We ran PBEsol on the (11-20) surface plane of ZnSrBaAs2 in P3m1 (8.7 Å film) and found that its mean distance to the nearest neighbour is 2.743 Å, its distance between the film's outermost nuclei is 7.736 Å and its shortest distance between two atoms is 2.322 Å.
We ran PBE on a Cr_{Fe} center (next to 6 Fe, 4 Ni and 2 Pt) in NiPtFe2 in P2/m (1 in 16) (remark: doubtful) and found that its density of states within about 0.4 eV of the Fermi level is 0.985 states/eV per atom, its spin polarisation near the Fermi level is -51.63 %, its net spin moment of the cell is 44.71 μB and its largest spin moment on one atom is 2.853 μB.
We ran r2SCAN on low-temperature Sn2Ni3 (remark: doubtful: it includes the strain energy of another functional's geometry) and found that its formation energy is -0.22 eV per atom. As measured, Sn2Ni3 (phase not stated) has a formation enthalpy of -157 kJ/mol (298 K).
When a Sb_{Si} center (site 1 of 3) in TaSi3C2Ge2 in Cm (1 in 9) is calculated with PBEsol, the substitution energy is 2.15 eV.
We ran PBEsol on a neutral Pt-on-Te antisite in PtSeTe in P3m1 (27-atom cell, from the pure elements) and found that its formation energy is 1.43 eV.
When a sheet of In2ClBr in Amm2 (3 layers) is calculated with GLLB-SC, the calculated smallest direct gap is 2.399 eV.
When the (010) surface of InGaN2 in R-3m (4.8 Å film) is calculated with PBE, the mean distance to the nearest neighbour is 2.156 Å, the distance between the film's outermost nuclei is 3.432 Å and the shortest distance between two atoms is 2.100 Å.
We ran PBE on Sn substituting for Ga in PtInGa in F-43m (1 in 8) and found that its lattice constant a is 6.300 Å, its mean distance from the doped site to its 4 nearest neighbours is 2.761 Å and its change in volume per atom is 1.498 %.
When ScGe2SbS5 in P3m1 is calculated with PET-OMat-S (machine-learned potential) (remark: doubtful: it includes the strain energy of another functional's geometry), the formation energy is -0.66 eV per atom.
We ran HSE03 on the (11-20) surface plane of Al3PAs2 in P3m1 (4.0 Å film) and found that its ionization energy is 6.12 eV.
When the (001) surface plane of monoclinic WZnO4 (7.5 Å film) is calculated with PBEsol, the ionization energy is 7.63 eV.
We ran PBEsol on Sc2AsPO8 in I-4m2 and found that its static dielectric constant is 13.0.
When NiFeBeSi in F-43m is calculated with PET-OMat-S (machine-learned potential), the formation energy is -0.48 eV per atom.
When the (001) surface plane of galena (PbS) (12.1 Å film) is calculated with PBE, the surface energy is 0.14 J/m².
When the (100) surface plane of TaScB2 in Pmn21 (7.8 Å film) is calculated with PBEsol, the density of states within about 0.2 eV of the Fermi level is 0.437 states/eV per atom.
When neutral vanadium on the Hf site (site 2 of 2) in VTiHf2O8 in P1 (36-atom cell, from the pure elements) is calculated with PBEsol (remark: doubtful: it relaxed to a cell whose proportions differ from the given one's by over 8%), the formation energy is 3.04 eV.